Calculated properties

Compound	Space group	System	Theory	Result
tetragonal zirconium copper silicide (Zr2CuSi)	I-4m2	-	r²SCAN	ΔEf -0.62 eV per atom
orthorhombic nickel cobalt molybdenum oxide (Ni2CoMoO6)	Cmmm	-	r²SCAN+U	ΔEf -1.25 eV per atom
tetragonal AgCu2AsO4	P-42c	-	r²SCAN+rVV10	net magnetization 0.00 μ_B/atom
hexagonal chromium tantalum sulfide (Cr3TaS8)	P-6m2	double counting: fixed, bands: pbesol, kelvin: 600	PBEsol+DMFT at 600 K with a fixed double counting	magnetic-ion PDOS normalized to the total DOS at the poorer DMFT gap edge (0 when the gap is absent or determined by a wide band) 0.00 %
cubic radium titanium fluoride (RaTiF6)	F-43m	-	PBEsol	cell volume per atom 17.8 A^3/atom
triclinic ZnSnSiO5	P-1	-	r²SCAN+rVV10	ρ 5.45 g/cm^3; energy above the lowest-energy combination of other phases 51 meV per atom; atomization energy per atom 5.28 eV per atom
TiRu2O7	P42/mmc	-	r²SCAN+rVV10	maximum magnetic moment on an individual atom 1.01 Bohr magnetons; Js 0.00 T; E(lowest non-FM order) − E(FM) -94 meV per magnetic atom
Mn3Fe4Pd	Fmmm	(010) surface	r²SCAN	surface formation energy 1.76 J/m²